First-principles data

r²SCAN+D3(BJ) gives PtSeTe (space group P63mc) a mass per unit volume of 9.584 g/cc, a mean nearest-neighbour distance of 2.633 Å, a length of lattice vector a of 3.751 Å, a lattice constant c of 11.42 Å and an average distance from the Pt site to its 6 nearest neighbors of 2.638 Å.

r2SCAN predicts that InYGa (space group P-62m) has a density of electronic states g(E) within roughly 0.2 eV on either side of the Fermi level of 0.599 states/eV per atom.

PET-OMat-S (machine-learned potential) gives V3Cr3Ge2 (space group R32) (under biaxial strain of -0.8% in the (0001) plane) a ΔE vs. the undeformed cell of 1.959 meV/atom and an average of the two in-plane principal stresses (tension taken as positive) of -3.141 GPa.

PBEsol predicts that Ni3Cu4 (space group R3m) has a net spin moment of 0.09 μ_B/atom.

PBEsol gives BeTe (space group F-43m) (under uniaxial strain of +2.4% in the [110] direction) an electron band mass of 0.35 m₀.

HSE06 gives Ba2AgLiTe2F2 (space group P-4m2) (+2.25% [001]/[100] shear strain) an energy at which optical absorption first reaches 10 per micrometre of 3.655 eV, a reflectivity at 589 nm of 16.40 %, a refractive index at 589 nm of 2.361, an imaginary refractive index (589 nm) of 0.000, a refractive index at 193 nm of 1.527 and an imaginary refractive index (193 nm) of 1.740.

LDA predicts that Ge5Se7 (space group C2/m) has a calculated band gap of 0.00 eV.

HSE06 gives PbGe3Te4 (space group R3m) (at 2 GPa) an energy at which optical absorption first reaches 10 per micrometre of 1.313 eV, a reflectivity at 589 nm of 59.22 %, a refractive index at 589 nm of 5.237, an imaginary refractive index (589 nm) of 3.531, a refractive index at 193 nm of 1.406 and an imaginary refractive index (193 nm) of 2.228.

LDA predicts that Ga3AlPBi3 (space group Pmm2) (remark: doubtful: it includes the strain energy of another functional's geometry) has an E_f of 0.00 eV/atom.

LDA gives Ta3Ag (space group Pm-3n) a V/N of 16.9 Å^3/atom.

r²SCAN+rVV10 predicts that SiSSe (space group Ima2) has a calculated band gap of 2.53 eV.

r2SCAN predicts that Zn2Hg2SSe3 (space group P3m1) (under biaxial strain of +0.8% in the (0001) plane) has a calculated band gap of 0.28 eV.